According to RPBE, a single Al adatom at a B step (with a triangular microfacet), with Co in every second site of its edge, of Al(111) (remark: the same calculation in r2SCAN+rVV10 missed its lab check on metal adatoms; the adatom is metastable, as it's lower once it enters or rearranges the surface; the adatom is partly embedded, or the surface buckles under it; the clean slab's structure differs between functionals; the added element's arrangement is assumed) has an adsorption energy at the step's foot, from the free atom (negative if bound) of -3.306 eV. According to RPBE//r2SCAN+rVV10, the reaction FeCl* + F* + SiCl4(g) → FeCl2* + SiFCl3(g) at a top Fe atom (originally bonded to 5 F) on FeF3(01-12) at its fivefold site (1.33 nm² cell) (remark: not checked against measurements; a state may be metastable) has a reaction energy of the ligand's uptake of 0.14 eV.